Computed values

sodium titanium molybdenum oxide NaTi2MoO6 (Cm); r2SCAN+U; density 3.78 g/cm³; energy above competing phases 82 meV/atom
BaReO3Cl3 (Pmn21); r2SCAN+rVV10; density 4.56 g/cm³; cohesive energy 4.87 eV/atom
Ta3Te2Cl5 (P-1); r2SCAN+rVV10; density 6.78 g/cm³; energy above competing phases 89 meV/atom; cohesive energy 4.81 eV/atom
titanium fluoride TiF2 (P-31m); r2SCAN+U; density 3.63 g/cm³; energy above competing phases 116 meV/atom [expt.: TiF2 (phase not stated): density 3.79 g/cm³ (powder, 298 K)]
tantalum beryllium boride TaBe2B6 (P63/mmc); r2SCAN; density 6.18 g/cm³; cohesive energy 5.97 eV/atom; states at Fermi level 0.22 per eV per atom
BaSnS3 (Pnma); r2SCAN+rVV10; density 4.79 g/cm³; energy above competing phases -18 meV/atom; cohesive energy 4.36 eV/atom [expt.: BaSnS3 (monoclinic): density 4.14 g/cm³ (experimental)]
rubidium thallium selenide RbTlSe2 (I4/mcm); r2SCAN+rVV10; density 6.10 g/cm³; energy above competing phases -49 meV/atom; cohesive energy 2.96 eV/atom
silver copper fluoride AgCuF3 (I4/mcm); r2SCAN; density 6.27 g/cm³; cohesive energy 3.43 eV/atom; states at Fermi level 0.213 per eV per atom
Li3Bi (P6/mmm); r2SCAN; density 3.32 g/cm³; energy above competing phases 130 meV/atom; cohesive energy 2.25 eV/atom [expt.: Li3Bi (Fm-3m): density 5.06 g/cm³]
zinc iron tin oxide ZnFeSn6O8 (F-43m); r2SCAN+rVV10; density 6.64 g/cm³; cohesive energy 4.62 eV/atom
Sr-Ag compound Sr2Ag17 (R-3m); r2SCAN; density 8.77 g/cm³; energy above competing phases 6 meV/atom; cohesive energy 2.86 eV/atom; states at Fermi level 0.25 per eV per atom
silver vanadium oxide AgVO3 (I-4); PBE; density 3.07 g/cm³; energy above competing phases 24 meV/atom; cohesive energy 5.13 eV/atom [expt.: AgVO3 (orthorhombic): density 5200 kg/m³, or 5.2 g/cm³]
RbNaIn2Te4 (P4/mcc); r2SCAN+rVV10; density 5.30 g/cm³; cohesive energy 2.97 eV/atom
rubidium lutetium chloride Rb3LuCl6 (Fm-3m); PBE; density 2.89 g/cm³; energy above competing phases 54 meV/atom; cohesive energy 3.62 eV/atom
silver germanide Ag8Ge (I4/mmm); r2SCAN+rVV10; density 10.17 g/cm³; energy above competing phases 58 meV/atom; cohesive energy 3.21 eV/atom; states at Fermi level 0.26 per eV per atom
anti-La2O3-type Mg3N2; r2SCAN; density 2.93 g/cm³; energy above competing phases 133 meV/atom; cohesive energy 3.73 eV/atom [expt.: Mg3N2 (Ia-3): density 2.72 g/cm³ (X-ray density), cohesive energy 442.96 kcal/mol (enthalpy of atomisation at 298.15 K)]
LaAu2Sn (R-3m); r2SCAN; density 11.20 g/cm³; energy above competing phases 7 meV/atom; cohesive energy 4.28 eV/atom; states at Fermi level 0.43 per eV per atom
RbPb (C2/c); r2SCAN; density 5.28 g/cm³; energy above competing phases 15 meV/atom; cohesive energy 2.13 eV/atom
titanium palladium phosphide TiPdP8 (P-31c); r2SCAN; density 4.18 g/cm³; cohesive energy 3.98 eV/atom; states at Fermi level 0.275 per eV per atom
LiOH (Cc); r2SCAN+rVV10; density 1.75 g/cm³; cohesive energy 3.85 eV/atom [expt.: LiOH (P4/nmm): cohesive energy 1111.1 kJ/mol (standard enthalpy of atomisation at 298 K); LiOH (tetragonal, P4/nmm): density 1.46 g/cm³ (298 K)]
K4Tl2SCl4 (P4/mnc); r2SCAN+rVV10; density 3.85 g/cm³; energy above competing phases 119 meV/atom; cohesive energy 3.18 eV/atom
Y-Fe-Al compound YFe4Al8 (I4/mmm); r2SCAN; density 4.62 g/cm³; energy above competing phases -28 meV/atom; cohesive energy 4.34 eV/atom; states at Fermi level 0.48 per eV per atom
lithium cerium copper silicide LiCe2Cu2Si3 (Cmcm); r2SCAN; density 5.65 g/cm³; energy above competing phases 39 meV/atom; cohesive energy 4.48 eV/atom; states at Fermi level 0.35 per eV per atom
cobalt silicide Co3Si (P63/mmc); PBEsol; density 8.42 g/cm³; states at Fermi level 1.16 per eV per atom
potassium sodium tantalum oxide KNaTa2O6 (R-3); r2SCAN; density 6.16 g/cm³; cohesive energy 6.36 eV/atom
lithium copper vanadium sulfide Li2CuVS4 (I-4); r2SCAN+rVV10; density 2.78 g/cm³; energy above competing phases 38 meV/atom; cohesive energy 4.11 eV/atom
MnAsO4·H2O (C2/c); r2SCAN+U; density 3.66 g/cm³; energy above competing phases -29 meV/atom
Ga2TiI6 (P21/c); r2SCAN+D4; density 4.94 g/cm³; energy above competing phases 71 meV/atom
tetragonal Heusler Rh2FeSn; r2SCAN; density 10.57 g/cm³; cohesive energy 5.09 eV/atom; states at Fermi level 0.26 per eV per atom
mercury gold selenide HgAu2Se2 (Cmce); r2SCAN+rVV10; density 9.60 g/cm³; energy above competing phases 34 meV/atom; cohesive energy 2.86 eV/atom
HfSiP2N6 (C2/c); r2SCAN; density 6.24 g/cm³; energy above competing phases 2 meV/atom; cohesive energy 5.68 eV/atom
vacancy-ordered double perovskite Rb2PdCl6; PBE; density 3.07 g/cm³; energy above competing phases -99 meV/atom; cohesive energy 2.76 eV/atom